According to PBEsol on HSE06 geometries, the (Ca_Hf + C_O) complex in baddeleyite-type HfO₂ (charge 0, spin 1, on the O site with 3 Hf at a mean 2.08 Å, about C1 symmetry, nucleus: Ca with 6 O at 2.16 to 2.36 Å and 1 C at 2.42 Å, part of the defect, 2.42 Å from the atom with the most spin) (remark: the isotropic part lacks core polarization) has a ⁴³Ca Fermi contact coupling of 0.27 MHz and an anisotropic ⁴³Ca hyperfine constant b (A∥ = a + 2b) of -1.17 MHz.